Simulation summary

Calculations on Al/Ru-terminated RuAl(110) with adsorbed Al(CH3)2Cl with optB88-vdW//rev-vdW-DF2 (remark: the same calculation in rev-vdW-DF2 missed its lab check on binding energies; some starts fell apart, so it may be short-lived) yield a harmonic free energy of adsorption at 10 Pa (200 °C) of -0.52 eV, a harmonic free energy of adsorption at 10 Pa (300 °C) of -0.24 eV and a harmonic free energy of adsorption at 10 Pa (400 °C) of 0.03 eV.

Calculations on CH3Cl on the Al/Cu-terminated (101) facet of the θ phase of CuAl2 with optB88-vdW//rev-vdW-DF2 (remark: the same calculation in rev-vdW-DF2 missed its lab check on binding energies) yield a harmonic free energy of adsorption at 10 Pa (200 °C) of 0.68 eV, a harmonic free energy of adsorption at 10 Pa (300 °C) of 0.88 eV and a harmonic free energy of adsorption at 10 Pa (400 °C) of 1.08 eV.

Calculations on adsorbed AlH2(N(CH3)2) on NiAl(100) with Al termination with r²SCAN+rVV10//rev-vdW-DF2 (remark: the same calculation in rev-vdW-DF2 missed its lab check on binding energies) yield a harmonic free energy of adsorption at 10 Pa (200 °C) of -1.99 eV, a harmonic free energy of adsorption at 10 Pa (300 °C) of -1.69 eV and a harmonic free energy of adsorption at 10 Pa (400 °C) of -1.40 eV.

Calculations on NH3 on η2-CuAl(001) with mixed Al/Cu termination (cell axes ordered b < c < a) with RPBE//rev-vdW-DF2 (remark: the same calculation in rev-vdW-DF2 missed its lab check on binding energies) yield a harmonic free energy of adsorption at 10 Pa (200 °C) of 0.40 eV, a harmonic free energy of adsorption at 10 Pa (300 °C) of 0.62 eV and a harmonic free energy of adsorption at 10 Pa (400 °C) of 0.84 eV.

With rev-vdW-DF2, we obtain for AlHBr2 at Al-terminated ZrAl3(110) (D0₂₃ phase) (remark: this method missed its lab check on binding energies) a harmonic free energy of adsorption at 10 Pa (200 °C) of -1.01 eV, a harmonic free energy of adsorption at 10 Pa (300 °C) of -0.75 eV and a harmonic free energy of adsorption at 10 Pa (400 °C) of -0.48 eV.

Calculations on OCHCHCO_ads on rhodium (100) with optB88-vdW//rev-vdW-DF2 (remark: the same calculation in rev-vdW-DF2 missed its lab check on binding energies) yield a harmonic free energy of adsorption at 10 Pa (200 °C) of -1.35 eV, a harmonic free energy of adsorption at 10 Pa (300 °C) of -1.04 eV and a harmonic free energy of adsorption at 10 Pa (400 °C) of -0.73 eV.